DFT results

Mg3Ag2Ga2 (space group Immm) / r2SCAN / bulk elastic modulus: 66 GPa
Au2InGe (gold indium germanide) (space group Pmmn, #59) / r2SCAN / bulk elastic modulus: 94 GPa
Ba-Ca-La-Au compound BaCa2LaAu4 (space group R-3m, #166) / r2SCAN / bulk elastic modulus: 41 GPa
CeHf3O8 (cerium hafnium oxide) (space group P1, #1) / r2SCAN / bulk elastic modulus: 211 GPa
Ca2Ni4AsP3 (space group P-4m2, #115) / r2SCAN / bulk elastic modulus: 124 GPa
V3Te2Se2 (space group C2/m) / r2SCAN / bulk elastic modulus: 59 GPa
Ti3NbGa2N2 (titanium niobium gallium nitride) (space group P3m1, #156) / r2SCAN / bulk elastic modulus: 179 GPa
La-Zn-Al compound La2Zn7Al (space group P-4m2, #115) / r2SCAN / bulk elastic modulus: 77 GPa
spinel AgInCr4S8 / r2SCAN / bulk elastic modulus: 88 GPa
BaCr2S4 (barium chromium sulfide) (space group Pmmn, #59) / r2SCAN / bulk elastic modulus: 62 GPa
NiAs-type CrSb / r2SCAN / bulk elastic modulus: 77 GPa
ZrNiIn (space group P-62m) / r2SCAN / bulk elastic modulus: 136 GPa
CsCl-type LuRh / r2SCAN / bulk elastic modulus: 135 GPa
Zr-Nb-Co compound Zr2NbCo2 (space group Immm, #71) / r2SCAN / bulk elastic modulus: 160 GPa
Hf3Ni4Si2 (hafnium nickel silicide) (space group P-62m, #189) / r2SCAN / bulk elastic modulus: 181 GPa
Sr2Ni3PdGe4 (space group P-4m2) / r2SCAN / bulk elastic modulus: 93 GPa
Ba2FeIrO6 (space group P-3m1) / r2SCAN+U / bulk elastic modulus: 143 GPa
Ti-Mo-In compound Ti5MoIn2 (space group I4/mmm, #139) / r2SCAN / bulk elastic modulus: 123 GPa
Ca3Ni2O6 (calcium nickel oxide) (space group I4/mmm, #139) / r2SCAN+U / bulk elastic modulus: 131 GPa
Hf-Fe-Ga compound Hf2FeGa (space group P4/mmm, #123) / r2SCAN / bulk elastic modulus: 134 GPa
C2H4N2O4 (space group P-1) / r2SCAN+rVV10 / bulk elastic modulus: 16 GPa
SrFeRhO6 (space group P312) / r2SCAN+U / bulk elastic modulus: 103 GPa
CuZn2TeO6 (space group P21/c) / r2SCAN / bulk elastic modulus: 142 GPa
CaW2B6 (space group Immm) / r2SCAN / bulk elastic modulus: 237 GPa